half-Heusler ScPtSb by r2SCAN => average partial charge on scandium by Bader partitioning 1.65 e, average partial charge on platinum by Bader partitioning -1.59 e, average partial charge on antimony by Bader partitioning -0.06 e